Simulation summary

formula; method; remark; d(Ni–Cl) at the transition state for the bond being cleaved [angstrom]; transition-state Cl–Si distance for the bond being formed [angstrom]; TS imaginary mode frequency with a frozen slab (absolute value) [1/cm]; total net Bader charge of the adsorbed species in the TS geometry [e]; change in forward activation energy on including zero-point energy [eV]
reaction NiCl2* + SiH3* → NiCl* + SiH3Cl* on Ni-terminated δ-Ni2Si(100) (axes b < a < c); rev-vdW-DF2; further bonds break past the saddle; 2.94; 2.52; 83; -0.52; 0.00